First-principles data

According to hybrid DFT (HSE06), Bi2YS4Cl (space group No. 12) has a theoretical band gap E_g of 2.51 eV.
According to DFT (r2SCAN), LiNbIrIn (space group No. 216) has an elastic constant C44 of 98.87 GPa, a Poisson's ratio from the Hill-averaged bulk and shear moduli of 0.306, a longitudinal wave velocity of the polycrystalline aggregate of 5.006 km s⁻¹, a polycrystalline shear wave velocity of 2.648 km s⁻¹ and a Debye temperature from elastic constants of 350.8 K.
According to PET-OMat-S+D3(BJ) (machine-learned potential), MgZn3Hg2S2Se4 (space group No. 8) (remark: without LO-TO splitting) has a highest phonon wavenumber at q = 0 (without LO–TO splitting) of 348 1/cm.
At the hybrid DFT (HSE06) level, K2MoO4 (space group Fd-3m) shows a theoretical band gap E_g of 6.27 eV.
At the MACE-MPA-0 (machine-learned potential) level, Sr3Ga2Se6 (space group No. 139) shows an average volume per atom of 27.9 Å^3/atom.
According to rMS-RPBEl, Mn3GaVSe8 (space group No. 160) (remark: doubtful) has a magnetization M of 0.54 μB per atom.
At the DD-RSH-CAM level, Mg2PbCl6 (space group No. 162) shows a theoretical lowest direct bandgap of 6.517 eV.
At the SevenNet-0+D3(BJ) (machine-learned potential) level, Zr3Br2Cl4 (space group No. 156) shows an average volume per atom of 23.0 Å^3/atom.
According to r2SCAN+D3(BJ), Sb2STe2 (space group No. 12) has a formation energy from the elements of 0.02 eV atom⁻¹.
According to PET-OMat-S (machine-learned potential), Ni3Fe2Co2 (space group No. 44) has a lowest zone-centre optic mode frequency (negative when imaginary) of 81.53 1/cm.
At the hybrid DFT (HSE06) level, NiRuF6 (space group No. 149) (-2% uniaxial strain along [1-100]) shows a magnetization M of 0.50 μB per atom.
According to DFT (LDA), LaMn2 (space group No. 227) (remark: not the ground state; doubtful) has a formation energy from the elements of 0.34 eV atom⁻¹.